{"formula": "HfZrCSi", "sg": "P4/mmm, No. 123", "xc": "GGA-PBEsol", "elastic constant C13 [GPa]": 59.21, "elastic constant C33 [GPa]": 356.4, "elastic constant C44 [GPa]": 65.84, "Poisson's ratio (Hill average)": 0.254, "longitudinal speed of sound in a polycrystal [km/s]": 5.910, "transverse speed of sound in a polycrystal [km/s]": 3.393}
{"formula": "InGa7Te2Se6", "sg": "P3m1, No. 156", "xc": "LDA", "calculated gap between filled and empty levels [eV]": 0.000}
{"formula": "Ca3Cu7Ga2", "sg": "C2/m, No. 12", "case": "neutral v_Cu (7-fold site), 36-atom host supercell, chemical potentials taken from the elemental phases", "xc": "HSE", "remark": "doubtful: it includes the strain energy of another functional's geometry", "formation energy [eV]": 0.8}
{"formula": "VNbCSn(11-20) surface", "sg": "P-6m2, No. 187", "case": "film 4.7 angstroms in thickness", "xc": "HSE12", "remark": "doubtful: it includes the strain energy of another functional's geometry", "surface energy [J/m2]": 2.0}
{"formula": "Ru4Co5", "sg": "I4/mmm, No. 139", "xc": "TM", "remark": "doubtful", "net magnetic moment [μB/atom]": 0.2}
{"formula": "CaNi2Ga2", "case": "(100)-oriented film, thickness ≈ 8 Å", "xc": "HISS", "density of states within about 0.2 eV of the Fermi level [states/eV per atom]": 0.427}
{"formula": "Zr4Zn2S(100) surface", "sg": "C2/m, No. 12", "case": "film 8.9 angstroms in thickness", "xc": "LDA", "work function [eV]": 3.0}
{"formula": "WMo3", "sg": "Pm-3n, No. 223", "case": "neutral v_Mo, 32-atom supercell, W-rich conditions", "xc": "HSE", "remark": "doubtful: it includes the strain energy of another functional's geometry", "formation energy [eV]": 4.3}
{"formula": "NbWS2Se2", "sg": "Cm, No. 8", "case": "neutral S_Se (site 1 of 4), 24-site supercell", "xc": "LDA", "density of states within about 0.4 eV of the Fermi level [states/eV per atom]": 0.460}
{"formula": "BaMg2AgGe", "sg": "I4mm, No. 107", "case": "neutral v_Ge, 25-site supercell", "xc": "vdW-DF3-opt2", "density of states within about 0.4 eV of the Fermi level [states/eV per atom]": 0.489}
{"formula": "Ca2MgCu3Sn4", "sg": "C222, No. 21", "case": "Hf_Ca, sublattice concentration 1/6", "xc": "GGA-PBEsol", "substitution energy [eV]": 1.8}
{"formula": "Li6TaNbO8", "sg": "P-1, No. 2", "xc": "HSE", "remark": "doubtful: it includes the strain energy of another functional's geometry", "energy of mixing from Li3TaO4 and Li3NbO4 in the C2/m structure [meV/atom]": 0.106}
{"formula": "kesterite Cu2ZnGeS4", "sg": "I-4", "case": "Bi substituting for Ge, 1 in 4", "xc": "r²SCAN", "lattice constant a [Å]": 5.354, "lattice constant c [Å]": 10.69, "mean distance from the doped site to its 4 nearest neighbours [Å]": 2.607, "change in volume per atom [%]": 3.328}
{"formula": "Mg4ZnCd3Te8", "sg": "C2", "xc": "HSE", "mean distance from Zn to its 4 nearest neighbours [Å]": 2.692, "mean distance from Cd to its 4 nearest neighbours [Å]": 2.836}
{"formula": "NbW4Mo(100) surface", "sg": "C2/m, No. 12", "case": "film 15.5 angstroms in thickness", "xc": "r²SCAN+SOC", "density of states within about 0.2 eV of the Fermi level [states/eV per atom]": 0.531}
{"formula": "Zr2BiO2", "sg": "I4/mmm, No. 139", "xc": "HSE", "density of states within about 0.2 eV of the Fermi level [states/eV per atom]": 0.221}